Simulation summary

| crystal | system | method | remark | ΔEB(O 1s, initial state) with respect to the pristine-film O average [eV] | initial-state O 1s core-level binding energy shift relative to the same atom in the defect-free structure [eV] |
|---|---|---|---|---|---|
| amorphous InGaZnO4 of low density (5.53 g/cm³) | O atom (bonded to 3 In and 1 Zn; 3.52 Å from the defect) at an O vacancy (charge +2; the missing O was bonded to 1 Ga and 2 Zn; nearest metals Zn at 2.3 Å, Ga at 2.3 Å, Ga at 3.0 Å, Zn at 3.2 Å and Ga at 3.8 Å) | DFT (r2SCAN) | not checked against measurements; a learned potential made the glass; includes a lasting rearrangement of the glass; without the cell's charged background, about 0.2 eV higher per unit of positive charge; with the core hole its sign may differ | 0.20 | 0.29 |